{"formula": "AuBiS2", "sg": "R-3m", "xc": "DFT-PBEsol", "volume [A^3/atom]": 28}
{"formula": "AlSeCl7", "sg": "P1", "case": "at 2 GPa", "xc": "MACE-MPA-0+D3(BJ) (machine-learned potential)", "lowest zone-center optical phonon frequency (negative if imaginary) [1/cm]": 47.28}